formula; case; functional; shortest S-Mo distance [Å]; Bader charge of the S solute [e]; Voronoi volume of the S solute [Å³]
interstitial S at the asymmetric 52.2° grain boundary (3 -4 0)/(2 -11 10) (Σ75) in bcc Mo; site ranked 3 of 93 from the most stable by a learned potential, 0.67 solute atoms per nm²; r2SCAN meta-GGA; 2.29; -1.30; 12.9